First-principles data

According to r2SCAN+U, the (011) face of monoclinic Li2Fe(SO4)2 (on: cation) has an O adsorption energy at a metal or metalloid cation site of 2.86 eV.